At the r²SCAN+rVV10 level, ordered HgTe0.75S0.25 in P-4m2 shows a transmittance of daylight through a film 10 nm thick of 42 %, a plasmonic quality −ε1/ε2 at 633 nm of 0.00, a reflectance at 633 nm of 37 %, a contrast of the reflectance between polarisations at 633 nm of 2 points and a redness a* less yellowness b* of -1.8.
At the r²SCAN+rVV10 level, BiSb2S3 in P-3m1 shows a transmittance of daylight through a film 10 nm thick of 24 %, a plasmonic quality −ε1/ε2 at 1550 nm of 0.00, a reflectance at 1550 nm of 40 % and a contrast of the reflectance between polarisations at 1550 nm of 0 points.